First-principles data

Formula & Case & Method & Force pulling the TiH fragment back toward the surface at 97.67 fs [eV/Å] & Force pulling the TiH fragment back toward the surface at 127.53 fs [eV/Å] & Force pulling the TiH fragment back toward the surface at 161.4 fs [eV/Å] \\
\hline
H-modified TiN(100) (5.6 H nm⁻² added to the bare surface) & recoil ejection of TiH from the surface, kick along the outward normal to the group TiH as a whole with ligands that it shared with its neighbours, which has 4 Ti-N and 3 H-Ti bonds to the surface and whose Ti lies 2.37 Å below the highest atom, 0.71 nm² cell at 0 K, one trajectory after a recoil of 9.044 eV & r²SCAN molecular dynamics & 1.09 & 0.54 & 0.60 \\